{"compound": "substitutional nitrogen impurity (N_O) in amorphous InGaZnO4", "system": "O site, original bond lengths 1.96 Å (Zn), 2.03 Å (In), 2.08 Å (In)", "method": "DD-PBE0", "remark": "a learned potential made the glass; not checked against measurements, and a related check on crystals missed; one site in one model", "Ec − ε(+/−) [eV]": 1.21, "ε(+/−) − Ev [eV]": 2.12}